formula  system  method  remark  log10 of the stability constant at 25 °C
aqueous-phase ligand substitution step [Ru(C3H4N2)(H2O)5]²⁺ + C3H4N2 ⇄ [Ru(C3H4N2)2(H2O)4]²⁺ + H2O  ligand, in any protonation state: pyrazole  PBE0-D3(BJ)/SMD//B3LYP-D4 with no outer waters  the same calculation in ωB97M-V/SMD missed its lab check; the method's mean absolute error on like measurements is 10.0 log units  9.4
formation of [Ir(C5H7O2)(H2O)4]²⁺ and 2 H2O from [Ir(H2O)6]³⁺ and C5H7O2⁻ in aqueous solution  ligand, in any protonation state: acetylacetonate  PBE0-D3(BJ)/SMD//B3LYP-D4 with 12 explicit outer waters  the same calculation in ωB97M-V/SMD missed its lab check; the method's mean absolute error on like measurements is 3.3 log units  16.5
ligand exchange reaction [Ir(H2O)6]³⁺ + C3H3N2⁻ → [Ir(C3H4N2)(OH)(H2O)4]²⁺ + H2O in water  ligand, in any protonation state: pyrazole  ωB97M-V/SMD//B3LYP-D4 with 12 explicit outer waters plus a DLPNO-CCSD(T) correction found without them  the same calculation in ωB97M-V/SMD missed its lab check; the method's mean absolute error on like measurements is 2.3 log units; a structure keeps a stray imaginary mode  22.6